Computed values

When the (110) face of B1 lanthanum monoselenide (12.7 Å film) is calculated with PBE, the vacuum work function is 2.40 eV. When B₃Mo₃Ni (space group No. 63) is calculated with r2SCAN, the formation energy from the elements is -0.51 eV/atom. We ran PBEsol on the (100) face of AlAs₂Ga₂Sb (space group No. 119) (6.3 Å film) and found that its ionization potential (IP) is 4.82 eV. When ditantalum silicide (space group No. 140) is calculated with PBEsol, the cell volume per atom is 15.9 Å3/atom. We ran PBEsol on the (101̄0) face of HfMoP (space group No. 189) (18.0 Å film) and found that its vacuum work function is 3.63 eV. We ran PBE on Fe₁₂GePt₂Si (space group No. 139) and found that its cell volume per atom is 12.3 Å3/atom. When the (001) surface of Ni (space group Fm-3m) (10.4 Å film) is calculated with PBE, the magnetic moment is 0.66 μ_B/atom. When a 2D slab of HfS₈TaZr₂ (space group No. 3) (1 layer) is calculated with r2SCAN+D3(BJ) (remark: doubtful: it includes the strain energy of another functional's geometry), the formation energy from the elements is -1.62 eV/atom.